First-principles data

[PBEsol on HSE06 geometries] HfZrO4 (Pc), Al on Hf's site next to W on Hf's site, polar orthorhombic phase, Hf and Zr in alternate (001) planes, charge -1, spin 1, about C1 symmetry, nucleus: W with 7 O at 1.98 to 2.31 Å, part of the defect and with the most spin (remark: transition-metal guests' couplings missed their lab check; much of the isotropic part may be the PAW potential's error; the PAW potential made test molecules' isotropic parts too large; the orbital term is left out, and may be large; the isotropic part lacks core polarization): ¹⁸³W isotropic hyperfine coupling constant = -112 MHz